Calculated properties

Compound; Case; Theory; Remark; Lowest eigenvalue of the saddle-point elastic dipole tensor relative to the orientation-averaged ground state (positive for lattice expansion) [eV]; Intermediate principal value of the saddle-point elastic dipole tensor relative to the orientation-averaged ground state (positive = expansive) [eV]; ΔP_max, largest principal elastic dipole of the transition state after subtracting the orientation-averaged ground-state dipole (positive for dilatation of the crystal) [eV]
zincite (ZnO); In hopping between interstitial positions, path: the lowest for long-range travel within one plane, charge +3; HSE06; "depends on the cell's size; not checked against measurements"; -2.1; 0.9; 3.7